Calculated properties

Crystal & Space group & Case & Theory & Remark & Result \\
\hline
interstitial hydrogen in amorphous InGaZnO$_4$ & - & mean over sites & HSE06 hybrid DFT & a learned potential made the glass; not checked against measurements; only 19 of 64 sites gave a value; in r2SCAN it would probably ionise first at some sites; a larger cell would probably lower r2SCAN's barrier at most sites & lowest elementary-step barrier for H leaving a metal to become a hydroxyl, charge -1 1.26 eV \\
lanthanum oxide & P$\bar{3}$m1 & A-type structure, in tension along [10-10], other stresses relaxed & r2SCAN meta-GGA & - & elastic strain energy per atom under a tensile strain of 1% 0.4 meV/atom; elastic strain energy per atom under a tensile strain of 2.5% 2.6 meV/atom; elastic strain energy per atom under a tensile strain of 5% 9.6 meV/atom; elastic strain energy per atom under a tensile strain of 7.5% 20.4 meV/atom; elastic strain energy per atom under a tensile strain of 10% 34.5 meV/atom; elastic strain energy per atom under a tensile strain of 12.5% 51.5 meV/atom \\
α-quartz SiO2 & P3221 & C on Si's site next to Hf on Si's site, charge 0, C1 symmetry, local vibrational mode: the highest of 5, in a phonon gap & r2SCAN meta-GGA & the structure may be metastable in r2SCAN & fraction of the mode's kinetic energy localized on the defect's C atom 0.34; squared amplitude of the normalized mass-weighted eigenvector on a nearby O atom (larger value of 2 such atoms) 0.12; normalised kinetic energy distribution (KED) weight of the O atom contributing less to the mode out of 2 nearby 0.12; fraction of the mode's kinetic energy on one O atom 1.39 Å from the defect C atom 0.05; fraction of the mode's kinetic energy on one O atom 1.36 Å from the defect C atom 0.03; fraction of the mode's kinetic energy on one O atom 1.40 Å from the defect C atom 0.03 \\
SiH3(NMe2) adsorbed on Si(100)-(2×1), with one NH2 and one H on each dimer, and every NH2 on the same side of the row & - & coverage 0.85 per nm², intact & r2SCAN+rVV10 & - & Bader charge on the adsorbate (net, positive for electron loss) -0.01 e; vacuum energy level shift on adsorption -0.03 eV \\
Rh(cyclo[C(CHCH3)CHCHCHCH]) adsorbed on Rh(111) precovered with 4.0 N per nm² & - & 1.01 nm² cell & RPBE//rev-vdW-DF2 & the same calculation in rev-vdW-DF2 missed its lab check on clean surfaces; it binds differently on the clean surface & adsorption energy penalty vs. the clean surface (positive = weaker binding) -0.19 eV \\
gas-phase dissociation Ti(SiCl3)Cl3⁺ (rearranged) → TiCl3 + SiCl3⁺ & - & - & ωB97M-V//ωB97X-D3(BJ) & not checked against measurements & 0 K dissociation energy 2.00 eV \\
gas-phase reaction Si(CH3)3(N(CH3)2) + Si(O)(OSiH3)3 → Si(CH2)(CH3)2(N(CH3)2) + Si(OH)(OSiH3)3 & - & second reactant: a molecular model of a non-bridging oxygen, which is an Si-O radical; surface modeled: silica & r2SCAN-D4//ωB97X-D3(BJ) & not checked against measurements & enthalpy change of the reaction at 298 K -87.4 kJ/mol \\
Ta$_4$N$_3$ & I4/mmm & Mo–vacancy pair moving on the Ta sublattice, an ordered alloy & optB86b-vdW on r2SCAN geometries & not checked against measurements; activation energies built on it missed their lab check & migration energy in the (001) plane 4.56 eV; upper bound on the 3D migration barrier 5.02 eV; E$_{saddle}$,max (solute hops) − E$_{min}$ (solute–vacancy pair) 3.17 eV \\
hafnium oxide & Pca2$_1$ & S–vacancy pair moving on the O sublattice, path: the lowest for long-range travel along one line, charge +2 & r2SCAN meta-GGA & a rival form or path lies close; not checked against measurements & lowest principal component of the activation elastic dipole tensor, transition state minus the orientation average of the ground state (positive if the crystal expands) -1.6 eV; middle principal value of the elastic dipole difference between the transition state and the orientational average of the ground state, positive for expansion 8.7 eV; highest principal value of the activation elastic dipole tensor (saddle point minus orientation-averaged ground state, positive for expansion) 14.1 eV \\
perovskite compound BaZrO$_3$ & - & (001) film at -1% biaxial strain, space group I4/mcm, pseudocubic axes a ≤ b & PBEsol on r2SCAN+rVV10 geometries & this method missed its lab check & high-frequency dielectric constant along a 4.94; bb component of the electronic dielectric tensor 4.94; cc component of the high-frequency dielectric tensor ε$_∞$ 4.95 \\
isolated neutral Sc–Ni atom pair & - & lowest electronic state found, head-on collision, by centre-of-mass energy & scalar-relativistic CCSD(T) & not checked against measurements & internuclear separation at closest approach for E = 1000 eV 0.511 angstrom; internuclear separation at closest approach for E = 3000 eV 0.3444 angstrom \\
HZO & Pc & Cu interstitial defect (Cu$_{\mathrm{i}}$), an ordered alloy, in the lowest form on its migration path & DFT (PBEsol) & a rival form or path lies close; not checked against measurements & Ω$_{rel}$ for q = +1 with E$_F$ at the valence-band maximum 8.3 Å3; relaxation volume for q = +1, E$_F$ at the CBM 10.6 Å3 \\
3C-silicon carbide & - & Te incorporated on the C sublattice (Te$_{\mathrm{C}}$), charge +1, 1 unpaired electron & r2SCAN + T-matrix & not checked against measurements; the defect's scattering is probably a little low; a weak resonance can come from the cell's size; leaves out scattering by the defect's spin or reorientation & ν$_{res}$ for phonon scattering 3.8 THz \\
aqueous-phase reaction Si(GeH$_3$)$_2$(OH)-SiH$_3$ + OH⁻ (Si–Si cleavage, SiGe cluster model) & - & 3 further explicit waters, etchant at 1 mol/L, associative path & LC-ωPBE-D3(BJ)/SMD//B3LYP-D4 & this method missed its lab check & product-complex free energy at 25 °C, referenced to the free reactants -82.5 kJ/mol \\
Al–I bond cleavage in Al(CH$_3$CH(CH$_2$)CH$_3$)I* to give Al(CH$_3$CH(CH$_2$)CH$_3$)* + I* on Al-terminated γ-TiAl(110) & - & - & optB88-vdW//rev-vdW-DF2 & the same calculation in rev-vdW-DF2 missed its lab check & E$_a$ from the adsorbed reactant 0.04 eV \\
otherwise H-covered GaN(0001), strained by +1.5% in its plane & - & reaction NH3(g) + CH3* → NH2* + CH4(g) (exchange with a surface group; the molecule's H atom bonds to the surface group's C atom, and the rest of the molecule stays on the surface) at a surface Ga atom, H on three top atoms in four, a neighbouring Ga bears H, 1.08 nm² cell & r2SCAN+rVV10 & - & net Bader charge of the reacting Ga atom at the saddle point 1.64 e; net Bader charge of the reacting C atom at the saddle point -0.43 e; net Bader charge of the reacting N atom at the saddle point -1.26 e; net Bader charge of the reacting H atom at the saddle point 0.34 e \\
tetragonal (P42/nmc) HfO2 with Zr on 50% of the cation sites, with the dopants filling adjacent cation planes in turn, normal to the polar phase's c axis & - & stress-free, Hf16Zr16O64 cell & HSE06 on r2SCAN+rVV10 geometries & the same calculation in r2SCAN+rVV10 missed its lab check & relative energy with respect to the ferroelectric Pca2_1 phase 54.5 meV per formula unit \\
bare Pt(111) & - & MoO2Cl2 adsorbed on a full inhibitor layer of 3-hexyne (bound by hexyne → C6H9* + ½ H2; 3.0 per nm²), less one molecule per cell,, 1.67 nm² cell, gas at 10 Pa & transition-state theory on optB88-vdW//r2SCAN+rVV10 & not checked against measurements; with estimated vibrations & log10 θ$_{eq}$ of the intact molecule at 400 °C, neglecting reactions -4.6 \\
a layer of atomic F on the Ir(111) surface & - & 10.3 F atoms/nm² & RPBE on rescaled rev-vdW-DF2 geometries & the same calculation in rev-vdW-DF2 missed its lab check on pure metals & mean adsorption energy per F atom (F taken from gaseous HF minus ½ H2, negative if exothermic) 0.56 eV \\
gas-phase reaction Sn(NH2)(NMe2)3 → Sn(NMe2)3 + NH2 & - & - & a collision-limit estimate on ωB97M(2)//PBE0-D3(BJ) & not checked against measurements & log10 k$_∞$ (s⁻¹), upper bound, 200 °C -14.8; log10 k$_∞$ (s⁻¹), upper bound, 300 °C -9.1; log10 k$_∞$ (s⁻¹), upper bound, 400 °C -5.0 \\
indium gallium oxide (amorphous, 1 In per 2 Ga) & - & O atom (bonded to 2 In and 1 Ga at 1.86 to 2.11 Å), defect-free, quenched sample 1 & LAK on r2SCAN geometries & such values missed their lab check; a learned potential made the glass & ¹⁷O C_Q 4.41 MHz \\
dissociative attachment process e + LaCl$_3$(PH$_3$) → Cl⁻ + LaCl$_2$(PH$_3$) in the gas phase & - & - & CCSD(T)//ωB97X-D3(BJ) & not checked against measurements & thermodynamic threshold energy at 0 K 1.96 eV \\
oxygen-modified ML MoS$_2$ (2.9 S/nm² replaced, each by 2 O) & - & 1.40 nm² cell & HSE06//r2SCAN+rVV10 & a rebuilt layer, which a real surface needn't reach; this coverage is unstable against its neighbours, or a lower structure was missed & ΔV$_{vac}$ relative to the unmodified surface, referenced to the bulk-like potential in the slab interior 0.37 eV \\
reaction Ru(Cp)* → Ru* + (Cp)* on Ru(10-11) & - & - & optB88-vdW//rev-vdW-DF2 & the same calculation in rev-vdW-DF2 missed its lab check; the saddle has no imaginary mode on a rigid slab; the barrier may be too low, as DFT didn't follow the whole path; DFT didn't follow the whole path & E$_a$ from the adsorbed reactant 0.83 eV \\